Calculations on Mo migration by the vacancy mechanism in WC in P-6m2 (on W's site, paired with a vacancy of W) with RPBE on r2SCAN geometries (remark: the same calculation in r2SCAN missed its lab check) yield an activation energy of diffusion at a fixed vacancy concentration of 3.79 eV.
Calculations on vacancy-mediated cobalt diffusion in MoN in No. 62 (replacing molybdenum, paired with a molybdenum vacancy, with b < c < a) with PBEsol on r2SCAN geometries (remark: the same calculation in r2SCAN missed its lab check; the perfect host can distort, which makes this less sure) yield an activation energy of diffusion at a fixed vacancy concentration of 2.35 eV.
Calculations on vacancy-mediated indium diffusion in Si2Ti in No. 70 (substitutional on the Si site, paired with V_Si, lattice parameters a < b < c) with optB86b-vdW on r2SCAN geometries (remark: the same calculation in r2SCAN missed its lab check) yield an activation energy of diffusion at a fixed vacancy concentration of 0.42 eV.
With RPBE on r2SCAN geometries, we obtain for vacancy-mediated rhodium diffusion in AlNi in No. 221 (on the Ni sublattice, in a pair with one Ni vacancy) (remark: the same calculation in r2SCAN missed its lab check) an activation energy of diffusion at a fixed vacancy concentration of 2.78 eV.